PBE0@PBE predicts that a free-standing 2D crystal of PbCdTe2 (space group #160) (2 ML) has an ionization potential of 6.04 eV.
DFT-PBEsol gives the (010) surface of TiGeSi (space group C2/c) (8.4 Å film) an electron work function of 4.52 eV.
DFT (r2SCAN) gives Mn2SbAs (space group #187) a magnetic moment per atom of 1.73 μB/atom.
SevenNet-l3i5 (machine-learned potential) gives GdRuPdSi2 (space group #119) (remark: without LO-TO splitting) a top zone-centre optical mode of 384 cm-1.